Computed values

Formula; Space group; Case; Method; Remark; Energy of substitution [eV]
La3IrPt2; C2/m; Pd substituting for Pt (site 2 of 2), 1 in 12; PET-OMat-S (machine-learned potential); -; 0.69
Zr4Co7Ge6; Im-3m; Ga_Co (6-fold site), 1 in every 14 substituted; DFT-LDA; doubtful: it includes the strain energy of another functional's geometry; 2.30
carborundum (SiC); C2; Ga_Si (site 2 of 3), 1 in every 15 substituted; DFT (PBEsol); doubtful: two programs disagree under PBEsol; -0.35
Rh2Cu5; P-1; Au_Cu (next to 8 Cu and 4 Rh), 1 in every 20 substituted; r2SCAN meta-GGA; -; 0.18
Zn6SeTe5; Cm; Al substituting for Zn (site 3 of 6), 1 in 18; HSE06 hybrid DFT; doubtful: it includes the strain energy of another functional's geometry; 1.49
Mg3CdO4; Cmmm; S_O (next to 1 Cd and 5 Mg), 1 in every 16 substituted; DFT (PBEsol); -; 3.66
Ni3Sn; P63/mmc; Li substituting for Ni, 1 in 18; r2SCAN meta-GGA; -; -0.21
Ti2Rh4Ni2B; I4/mmm; Hf substituting for Ti, 1 in 8; vdW-DF3-opt1; doubtful: it includes the strain energy of another functional's geometry; -0.70
β-molybdenum digermanide; -; Ta_Mo, 1 in every 9 substituted; r2SCAN meta-GGA; -; 0.00
tellurium (Te); Pm-3m; I_Te, 1 in every 64 substituted; DFT (PBEsol); -; -0.09
In3Al2P3Sb2; Cm; Si_P (site 3 of 3), 1 in every 9 substituted; r²SCAN-L; doubtful: it includes the strain energy of another functional's geometry; 1.69
germanium(IV) selenide (GeSe2); I-42d; Pb_Ge, 1 in every 10 substituted; r2SCAN meta-GGA; -; 0.61